First-principles data

HSE06-D3//r²SCAN+rVV10 run on AlMe3 adsorbed on bare Si(111), with adatoms and rest atoms (2×2), coverage 0.65 per nm², reacted: split into AlC2H6 (on Si) and CH3 (on Si), 1 Al-C bond opened (remark: the same calculation in r2SCAN+rVV10 missed its lab check; counts from the monomer, though the vapour can be largely dimers; other products may be lower) finished: adsorption energy with surface reaction, referenced to the gas-phase molecule (exothermic negative) = -2.65 eV
r²SCAN+rVV10 run on SiH2(NEt2)2 adsorbed on TiN(111), with a full layer of O in the places of the next N, and H on one O in three, coverage 0.62 per nm², reacted: SiC8H24N2 (with H2 from the surface, on O) (remark: not checked against measurements; an idealized termination; other products may be lower) finished: adsorption energy with surface reaction, referenced to the gas-phase molecule (exothermic negative) = -2.16 eV
ωB97M-V//r²SCAN+rVV10 run on HF on amorphous HfO2 with 6.7 OH/nm², coverage 0.84 per nm², reacted: split into F (on Hf) and H (on O), 1 F-H bond opened (remark: not checked against measurements; one small patch, and a learned potential made the glass; other products may be lower) finished: adsorption energy with surface reaction, referenced to the gas-phase molecule (exothermic negative) = -1.49 eV
RPBE-D3//r²SCAN+rVV10 run on HBr adsorbed on hydroxylated wurtzite ZnO(0001), with 5.6 bridging OH per nm², coverage 0.92 per nm², reacted: split into Br (on Zn) and H (on O), 1 Br-H bond opened (remark: not checked against measurements; the slab has an unscreened polarization field; other products may be lower) finished: adsorption energy with surface reaction, referenced to the gas-phase molecule (exothermic negative) = -2.47 eV
ωB97M-V//r²SCAN+rVV10 run on adsorption system of HfCl4 on hydroxylated In2O3(111) (bixbyite), 3.4 bridging OH nm^-2, coverage 0.56 per nm², reacted: split into HfCl3 (on In and O) and Cl (on In), 1 Hf-Cl bond opened (remark: not checked against measurements; other products may be lower) finished: adsorption energy with surface reaction, referenced to the gas-phase molecule (exothermic negative) = -3.76 eV
rev-vdW-DF2 run on SiH3Cl on the 0.25 ML fcc-O (2×2) precovered Ir(111) surface, coverage 0.98 per nm², reacted: split into SiCl (on Ir and O), 2 × H (on Ir) and OH (with O from the surface, unbound), 3 Si-H bonds opened (remark: not checked against measurements; other products may be lower) finished: adsorption energy with surface reaction, referenced to the gas-phase molecule (exothermic negative) = -3.99 eV
r²SCAN+rVV10 run on adsorbed RuO4 on an isolated S-deficient MoS2 monolayer, one out of every 16 upper-face S atoms being absent, coverage 0.72 per nm², reacted: split into RuO3 (unbound) and O (on Mo), 1 Ru-O bond opened (remark: not checked against measurements; other products may be lower) finished: adsorption energy with surface reaction, referenced to the gas-phase molecule (exothermic negative) = -2.81 eV
r²SCAN+rVV10 run on N2H4/NiSi(010), clean surface, Pnma setting (b shortest), coverage 0.89 per nm², reacted: split into 2 × NH2 (on Si), 1 N-N bond opened (remark: not checked against measurements; the thin slab distorts; the surface is metastable, as it has a lower form; other products may be lower) finished: adsorption energy with surface reaction, referenced to the gas-phase molecule (exothermic negative) = -4.29 eV
RPBE-D3//r²SCAN+rVV10 run on atomic O adsorbed on α-cristobalite SiO2(101) with 4.9 NH2 per nm², coverage 0.61 per nm², reacted: NOH2 (with NH2 from the surface, on Si) (remark: not checked against measurements; the surface is metastable, as it has a lower form; other products may be lower) finished: adsorption energy with surface reaction, referenced to the gas-phase molecule (exothermic negative) = -3.11 eV
r²SCAN+rVV10 run on In(CH3)3/NiAl(110) (clean surface), coverage 1.08 per nm², reacted: split into InC2H6 (on Al and Ni) and CH3 (on Al and Ni), 1 In-C bond opened (remark: this method missed its lab check) finished: adsorption energy with surface reaction, referenced to the gas-phase molecule (exothermic negative) = -1.89 eV
HSE06-D3//r²SCAN+rVV10 run on CF3COOH on amorphous Al2O3 with 7.2 OH/nm², coverage 0.90 per nm², reacted: split into C2O2F3 (on Al) and H (on O), 1 O-H bond opened (remark: not checked against measurements; one small patch, and a learned potential made the glass; the surface is metastable, as it has a lower form; other products may be lower) finished: adsorption energy with surface reaction, referenced to the gas-phase molecule (exothermic negative) = -1.70 eV
r²SCAN+rVV10 run on Mo(NtBu)2(NMe2)2 adsorbed on bare W(110), coverage 0.67 per nm², reacted: split into MoC10H24N3 (on W) and C2H6N (on W), 1 Mo-N bond opened (remark: this method missed its lab check; other products may be lower) finished: adsorption energy with surface reaction, referenced to the gas-phase molecule (exothermic negative) = -5.53 eV
ωB97M-V//r²SCAN+rVV10 run on hexafluoroacetylacetone (enol) adsorbed on bare Cu2O(111), coverage 0.81 per nm², reacted: split into C5HO2F6 (on Cu) and H (on O), 1 O-H bond opened (remark: not checked against measurements; other products may be lower) finished: adsorption energy with surface reaction, referenced to the gas-phase molecule (exothermic negative) = -2.17 eV
r²SCAN+rVV10 run on NbCl5 adsorbed on a bare anatase TiO2(101) slab, coverage 0.86 per nm², reacted: split into NbCl4 (on O and Ti) and Cl (on Ti), 1 Nb-Cl bond opened (remark: not checked against measurements; other products may be lower) finished: adsorption energy with surface reaction, referenced to the gas-phase molecule (exothermic negative) = -2.51 eV
r²SCAN+rVV10 run on Sn(NMe2)4 adsorbed on bare Mo(110), coverage 0.89 per nm², reacted: split into SnC4H12N2 (on Mo) and 2 × C2H6N (on Mo), 2 Sn-N bonds opened (remark: this method missed its lab check; other products may be lower) finished: adsorption energy with surface reaction, referenced to the gas-phase molecule (exothermic negative) = -6.46 eV
vdW-DF2 run on H2 adsorbed on the clean Ru(0001) surface, coverage 0.99 per nm², reacted: split into 2 × H (on Ru), 1 H-H bond opened (remark: the same calculation in r2SCAN+rVV10 missed its lab check; other products may be lower) finished: adsorption energy with surface reaction, referenced to the gas-phase molecule (exothermic negative) = -0.63 eV
RPBE-D3//r²SCAN+rVV10 run on GaMe3 adsorbed on Si0.5Ge0.5(100)-(2×1), with one Cl on each dimer atom, coverage 0.82 per nm², reacted: split into GaC2H6Cl (with Cl from the surface, on Cl) and CH3 (on Ge), 1 Ga-C bond opened (remark: not checked against measurements; one random arrangement of the alloy; other products may be lower) finished: adsorption energy with surface reaction, referenced to the gas-phase molecule (exothermic negative) = -0.96 eV
rev-vdW-DF2 run on (3-dimethylaminopropyl)dimethylindium adsorbed on bare Cu(111), coverage 1.14 per nm², reacted: split into InC6H15N (on Cu) and CH3 (on Cu), 1 In-C and 1 In-N bonds opened (remark: the same calculation in r2SCAN+rVV10 missed its lab check; other products may be lower) finished: adsorption energy with surface reaction, referenced to the gas-phase molecule (exothermic negative) = -1.38 eV
r²SCAN+rVV10 run on adsorption of H2O2 on Ta-terminated θ-TaN(0001) (bare), coverage 1.12 per nm², reacted: split into 2 × OH (on Ta), 1 O-O bond opened (remark: this method missed its lab check; the surface is metastable, as it has a lower form) finished: adsorption energy with surface reaction, referenced to the gas-phase molecule (exothermic negative) = -9.04 eV
HSE06-D3//r²SCAN+rVV10 run on MoO2Cl2 on a fluorinated bixbyite Y2O3(111) slab with 3.1 F in bridging sites per nm², coverage 0.52 per nm², reacted: split into MoO2Cl (on O and Y) and Cl (on Y), 1 Mo-Cl bond opened (remark: not checked against measurements; other products may be lower) finished: adsorption energy with surface reaction, referenced to the gas-phase molecule (exothermic negative) = -3.17 eV
HSE06-D3//r²SCAN+rVV10 run on SiCl4 adsorbed on Ge(100)-(2×1) with one OH and one H per dimer, all OH on the same side of the row, coverage 0.78 per nm², reacted: split into SiOHCl3 (with OH from the surface, unbound) and Cl (on Ge), 1 Si-Cl bond opened (remark: not checked against measurements; other products may be lower) finished: adsorption energy with surface reaction, referenced to the gas-phase molecule (exothermic negative) = -1.65 eV
RPBE-D3//r²SCAN+rVV10 run on HF adsorbed on bare rutile GeO2(110), coverage 0.93 per nm², reacted: split into F (on Ge) and H (on O), 1 F-H bond opened (remark: not checked against measurements; depends on the slab's thickness) finished: adsorption energy with surface reaction, referenced to the gas-phase molecule (exothermic negative) = -1.44 eV
RPBE-D3//r²SCAN+rVV10 run on adsorbed AsH3 on a bare β-Ga2O3 (010) surface, coverage 0.73 per nm², reacted: split into AsH2 (on Ga) and H (on O), 1 As-H bond opened (remark: not checked against measurements; the surface is metastable, as it has a lower form; other products may be lower) finished: adsorption energy with surface reaction, referenced to the gas-phase molecule (exothermic negative) = -1.94 eV
ωB97M-V//r²SCAN+rVV10 run on Ta(NMe2)5 adsorbed on bare AlN(10-10), coverage 0.59 per nm², reacted: split into TaC8H24N4 (on Al and N) and C2H6N (on Al), 1 Ta-N bond opened (remark: not checked against measurements; other products may be lower) finished: adsorption energy with surface reaction, referenced to the gas-phase molecule (exothermic negative) = -5.53 eV
rev-vdW-DF2//r²SCAN+rVV10 run on AlMe2Cl adsorbed on bare β-Si3N4(0001), coverage 0.67 per nm², reacted: split into Al (on N), 2 × CH3 (on Si) and Cl (on Si), 2 Al-C and 1 Al-Cl bonds opened (remark: not checked against measurements; counts from the monomer, though the vapour can be largely dimers; the surface is metastable, as it has a lower form; other products may be lower) finished: adsorption energy with surface reaction, referenced to the gas-phase molecule (exothermic negative) = -6.62 eV
vdW-DF2 run on W(CO)6 adsorbed on bare Ta(110), coverage 0.81 per nm², reacted: split into WC5O5 (on Ta) and CO (on Ta), 1 W-C bond opened (remark: the same calculation in r2SCAN+rVV10 missed its lab check; other products may be lower) finished: adsorption energy with surface reaction, referenced to the gas-phase molecule (exothermic negative) = -4.95 eV
rev-vdW-DF2//r²SCAN+rVV10 run on Ta(NMe2)5 adsorbed on bare amorphous InGaZnO4, coverage 0.86 per nm², reacted: split into TaC8H24N4 (on Ga and O) and C2H6N (on Ga), 1 Ta-N bond opened (remark: not checked against measurements; one small patch, and a learned potential made the glass; other products may be lower) finished: adsorption energy with surface reaction, referenced to the gas-phase molecule (exothermic negative) = -3.07 eV